| Compound | Symmetry | Theory | Nearest-neighbour bond length d(Au–Si) [Å] | Nearest-neighbour bond length d(Cu–Au) [Å] |
|---|---|---|---|---|
| CuAu8Si2 | Immm | r2SCAN | 2.48 | 2.80 |